| crystal | functional | remark | segregation energy, E_seg, with respect to the most stable bulk site in W (negative for attraction) [eV] |
|---|---|---|---|
| Ni diffusion along the Σ9 (114)[1-10] symmetric tilt grain boundary in bcc W | RPBE | the same calculation in r2SCAN missed its lab check | -1.44 |